First-principles data

When Ga on the Hg site in HgCdRbCsSb2 [P3m1, No. 156] (on 1 of 4 sublattice sites) is calculated with r2SCAN (remark: doubtful: the moment doesn't fit the electron count, so bands are partly filled on this k-mesh), the calculated gap between the highest occupied and lowest unoccupied levels is 0.000 eV.
When a neutral Ir vacancy in TiIrCoAl [P4mm] (32-atom cell) is calculated with r2SCAN, the max. displacement of host atoms is 0.127 Å.
We ran MACE-MPA-0 (machine-learned potential) on Co2ZrP2 [I4/mmm, No. 139] and found that its Hill shear modulus is 79.00 GPa, its Hill Young's modulus EH is 209.4 GPa, its c11 is 335.1 GPa, its c12 is 98.18 GPa, its c13 is 150.2 GPa and its c33 is 341.2 GPa.
When Co on the Rh site (site 1 of 2) in Al16Rh7Ti6 [Fm-3m, No. 225] (on 1 of 7 sublattice sites) is calculated with LDA, the substitution energy E_sub is 0.9 eV.
We ran SevenNet-0 (machine-learned potential) on the (001) surface of SrLaCo [Cmcm] (3.9 Å film) and found that its specific surface energy is 0.4 J m-2.
When Al on the Ge site in Sr3GeO5 [P-43m, No. 215] (on 1 of 4 sublattice sites) is calculated with mBJ, the total magnetic moment per cell is 1 Bohr magnetons and the maximum spin magnetic moment on a single atom is 0.243 Bohr magnetons.
We ran PBEsol+DMFT on the (10-10) Al3NiCa3Si2 surface [P-62m, No. 189] (17.7-Å-thick slab) and found that its maximum dynamically screened moment of a d shell in the paramagnetic state is 0.048 Bohr magnetons, its largest instantaneous d-electron local moment is 0.961 Bohr magnetons and its quasiparticle mass renormalization is 1.032.
When P on the Ge site (site 3 of 6) in SnGe5 [P-4m2, No. 115] (on 1 of 20 sublattice sites) is calculated with PBEsol, the near-Fermi-level density of states (DOS, window half-width ≈ 0.4 eV) is 0.170 states/eV per atom.
When MnMoV6 [P4/mmm, No. 123] is calculated with PET-OMat-S (machine-learned potential), the atomic volume is 13 A^3/atom.
We ran r2SCAN+SOC on In substituting for Sn in Pd2Sn [Pnma] (1 in 8) (remark: doubtful: it includes the strain energy of another functional's geometry) and found that its substitution energy E_sub is -0.2 eV.
We ran HSE06 on the (110) Pb7S5Se2 surface [P-1, No. 2] (8.2-Å-thick slab) and found that its specific surface energy is 0.3 J m-2.
When the (11-20) surface of CoPt2Ni3 [P3m1] (3.9 Å film) is calculated with PBEsol, the near-Fermi-level density of states (DOS, window half-width ≈ 0.2 eV) is 1.596 states/eV per atom, the degree of spin polarisation around EF is -71.57 % and the maximum spin magnetic moment on a single atom is 2.031 Bohr magnetons.
We ran PBEsol on NbTa2Sc3C6 [C2/m, No. 12] and found that its θD from elastic constants is 691.5 K.
We ran SevenNet-0 (machine-learned potential) on PdSrP [P-6m2, No. 187] and found that its c44 is 15.36 GPa, its νH is 0.376, its longitudinal wave velocity of the polycrystalline aggregate is 4.212 km/s, its transverse wave speed cT in a polycrystalline solid is 1.877 km/s and its θD from elastic constants is 224.1 K.
When PbFrCO3F [P-6m2, No. 187] is calculated with r2SCAN, the formation energy per atom is -1.9 eV atom⁻¹.
We ran HSE06 on CoRh5La8 [I-4, No. 82] and found that its near-Fermi-level density of states (DOS, window half-width ≈ 0.4 eV) is 0.454 states/eV per atom.